First-principles data

We ran r2SCAN on Mg8Pt2Au [C2/m] and found that its nearest neighbours (Mg–Pt) is 2.66 Å and its nearest neighbours (Mg–Au) is 2.76 Å.

We ran r2SCAN on 8-MnP4 [C2/c] and found that its nearest neighbours (P–P) is 2.18 Å and its nearest neighbours (Mn–P) is 2.20 Å.

When InMgSr<sub>4</sub> [C2/c] is calculated with r2SCAN, the nearest neighbours (Sr–In) is 3.40 Å and the nearest neighbours (Sr–Mg) is 3.48 Å.

When YScCu2As4 [P4mm] is calculated with r2SCAN, the nearest neighbours (Cu–As) is 2.48 Å, the nearest neighbours (As–As) is 2.71 Å, the nearest neighbours (Sc–As) is 2.87 Å and the nearest neighbours (Y–As) is 2.92 Å.

We ran r2SCAN+rVV10 on C<sub>13</sub>H<sub>12</sub>Cl<sub>2</sub>N<sub>2</sub>OZn [P-1] and found that its nearest neighbours (H–C) is 1.08 Å, its nearest neighbours (N–C) is 1.29 Å, its nearest neighbours (C–O) is 1.33 Å, its nearest neighbours (N–Zn) is 2.04 Å and its nearest neighbours (Zn–Cl) is 2.20 Å.

When Zn<sub>4</sub>Pt<sub>15</sub>Mg [P4/mmm] is calculated with r2SCAN, the nearest neighbours (Pt–Zn) is 2.74 Å, the nearest neighbours (Pt–Pt) is 2.75 Å and the nearest neighbours (Mg–Pt) is 2.76 Å.

When SnTi<sub>5</sub> [P-62m] is calculated with r2SCAN, the nearest neighbours (Ti–Ti) is 2.86 Å and the nearest neighbours (Ti–Sn) is 2.90 Å.

When Al<sub>3</sub>TaTi<sub>6</sub> [P2<sub>1</sub>/m] is calculated with r2SCAN, the nearest neighbours (Ti–Al) is 2.75 Å, the nearest neighbours (Ti–Ta) is 2.77 Å and the nearest neighbours (Ti–Ti) is 2.78 Å.

When C<sub>17</sub>H<sub>12</sub>Mn<sub>2</sub>O<sub>5</sub> [Pmn2<sub>1</sub>] is calculated with r2SCAN+rVV10, the nearest neighbours (H–C) is 1.08 Å, the nearest neighbours (C–O) is 1.16 Å, the nearest neighbours (C–C) is 1.40 Å and the nearest neighbours (Mn–C) is 1.76 Å.

When Zr<sub>4</sub>Hf<sub>2</sub>C<sub>3</sub>Sb<sub>3</sub> [C2/c] is calculated with r2SCAN, the nearest neighbours (Hf–C) is 2.29 Å, the nearest neighbours (Zr–C) is 2.34 Å and the nearest neighbours (Zr–Sb) is 3.00 Å.

When Zn<sub>9</sub>Au<sub>2</sub>Y [I4<sub>1</sub>/amd] is calculated with r2SCAN, the nearest neighbours (Zn–Zn) is 2.52 Å, the nearest neighbours (Au–Zn) is 2.62 Å and the nearest neighbours (Y–Zn) is 3.26 Å.

We ran r2SCAN on Dy2Mn3Cu9P7 [P-6] and found that its nearest neighbours (Cu–P) is 2.34 Å, its nearest neighbours (Mn–P) is 2.49 Å and its nearest neighbours (Dy–P) is 2.88 Å.